Simulation summary

| crystal | symmetry | case | method | result | measured |
|---|---|---|---|---|---|
| geikielite (TiMgO3) | R-3, no. 148 | Hf_{Ti} defect, doped with 25% hafnium | mBJ | computed maximum gap around the Fermi energy 4.612 eV; computed electronic gap between occupied and empty levels 4.612 eV | undoped TiMgO3 (R-3): band gap 3.7 eV (298 K) |
| Zr-Pt-Pd compound Zr6PtPd | Pm-3, no. 200 | Pd_{Zr}⁰ defect, 32-atom supercell | r²SCAN | average outward relaxation of the first-neighbor shell around the defect -0.033 Å; maximum host-atom displacement 0.124 Å | - |